Calculated properties

Crystal  Symmetry  System  Functional  Remark  Average electron effective mass [mₑ]
Ge2SSe  P21/m  +4.5% shear strain between [100] and [010]  DFT (LDA)  doubtful  0.20
MnK$_2$S$_2$  Ibam  under uniaxial strain of +1.6% in the [100] direction  DFT-PBEsol  doubtful  3.94